DFT results

We ran r²SCAN on Y on Hf's site in monoclinic HfO2 in P21/c (in its lowest form at each charge) (remark: not checked against measurements) and found that its relaxation volume (charge -1, Fermi level at the valence band top) is 7.8 Å³, its relaxation volume (charge -1, Fermi level at the conduction band bottom) is 6.9 Å³, its slope of the formation energy with tensile biaxial strain in the (001) plane (charge -1, Fermi level at the valence band top) is -156 meV/% and its slope of the formation energy with tensile strain under uniaxial stress along [100] (charge -1, Fermi level at the valence band top) is -80 meV/%.